DFT results

Cd<sub>3</sub>InGaSnO<sub>8</sub> (space group Cm)
functional: PBE
remark: doubtful: it includes the strain energy of another functional's geometry
excess enthalpy over a mechanical mixture of Cm Cd<sub>3</sub>Ga<sub>2</sub>SnO<sub>8</sub> and Cm Cd<sub>3</sub>In<sub>2</sub>SnO<sub>8</sub>: -10.55 meV/atom